Simulation summary

A surface Ru atom (bonded to H, 6 Al and 4 Ru; level with the adsorbate-free surface's top heavy atom) beside intact adsorbed SiH3(NiPr2) on bare RuAl (110) substrate (adsorption density 1.00 nm⁻²) was studied in PBEsol ΔSCF on r2SCAN+rVV10 geometries (remark: its lab check passed, but had no case like this; at best metastable, as a reacted form is lower), where its Ru 3d5/2 core-level shift with respect to the substrate line equals -0.03 eV.